{"formula": "β-Si3N4(0001) with 6.0 NH2 and 6.0 NH per nm²", "case": "C atom (in C3H12HfN3; bonded to 3 H and C) of the adsorbed product of the step N-Hf(NH2)(NEtMe)2* + NH3 → N-Hf(NH2)2(NEtMe)* + HNEtMe (earlier: Hf(NEtMe)4 binds at N-H and loses NEtMe as HNEtMe, then NH3 replaces the grafted group's NEtMe with NH2, releasing HNEtMe), coverage 0.67 per nm²", "xc": "r2SCAN+rVV10", "remark": "the product may have lower forms", "C-H bond distance [angstrom]": 1.09, "bond length d(C-C) [angstrom]": 1.52, "height z (z = 0 at the top heavy atom of the adsorbate-free surface) [angstrom]": 2.2}
{"formula": "elementary step CHNH₂* + * → NH₂* + CH* on Al-terminated Al₃Ti(110)", "xc": "harmonic transition-state theory on r2SCAN+rVV10//rev-vdW-DF2", "remark": "the same calculation in rev-vdW-DF2 missed its lab check on barriers", "lg(k_fwd/s⁻¹) at 200 °C": 7.8, "lg(k_fwd/s⁻¹) at 300 °C": 8.8, "lg(k_fwd/s⁻¹) at 400 °C": 9.6, "log10 kb (s⁻¹ per site, unit coverages) at 300 °C": -3.8}